Calculations on a neutral V_Ga center in GaZr₄N₄ in P4mm, no. 99 (in the gallium-rich limit) with r²SCAN yield a defect formation energy of 0.4 eV.